Computed values

r2SCAN meta-GGA predicts that the Os3Mg–a-Al2O3 interface (remark: a learned potential made the glass; this method failed a lab check: effective work function on HfO₂) has an effective work function of 3.507 eV.